{"formula": "trigonal Ti₂C(112̄0) surface", "sg": "R3̄m", "case": "film 6.2 angstroms in thickness", "xc": "PBE", "mean nearest-neighbor separation [Å]": 2.048, "slab thickness between the outermost nuclei [Å]": 4.582, "shortest interatomic distance [Å]": 2.005}
{"formula": "bcc Fe(111) surface", "sg": "Im3̄m", "case": "film 4.9 angstroms in thickness", "xc": "PBE", "mean nearest-neighbor separation [Å]": 2.409, "slab thickness between the outermost nuclei [Å]": 3.871, "shortest interatomic distance [Å]": 2.376}
{"formula": "cubic Na₃SbS₄(001) surface", "case": "film 17.8 angstroms in thickness", "xc": "r2SCAN", "mean nearest-neighbor separation [Å]": 2.561, "slab thickness between the outermost nuclei [Å]": 17.12, "shortest interatomic distance [Å]": 2.336}
{"formula": "Ge2SeTe", "sg": "Cm", "case": "(010) surface, 6.1 Å film", "xc": "r2SCAN", "mean nearest-neighbor separation [Å]": 2.538, "slab thickness between the outermost nuclei [Å]": 4.143, "shortest interatomic distance [Å]": 2.315}
{"formula": "SnGe3Se2Te2", "sg": "Cm", "case": "(010) surface, 4.1 Å film", "xc": "PBEsol", "mean nearest-neighbor separation [Å]": 2.635, "slab thickness between the outermost nuclei [Å]": 2.288, "shortest interatomic distance [Å]": 2.538}
{"formula": "ScAg", "case": "thin film exposing the (110) face, thickness of about 10 Å, with substitution of the outermost Sc by Li", "xc": "PBEsol", "mean nearest-neighbor separation [Å]": 2.792, "separation of the outermost nuclei along the surface normal [Å]": 6.819, "nearest-neighbour distance from a substitution site to the rest of the slab [Å]": 2.800}
{"formula": "HfMoP2", "sg": "Imm2", "case": "(010) surface, 8.6 Å film", "xc": "PBE", "mean nearest-neighbor separation [Å]": 2.478, "slab thickness between the outermost nuclei [Å]": 7.035, "shortest interatomic distance [Å]": 2.410}
{"formula": "monoclinic Ag₂CO₃(001) surface", "case": "film 9.8 angstroms in thickness", "xc": "r2SCAN", "mean nearest-neighbor separation [Å]": 1.573, "slab thickness between the outermost nuclei [Å]": 8.736, "shortest interatomic distance [Å]": 1.275}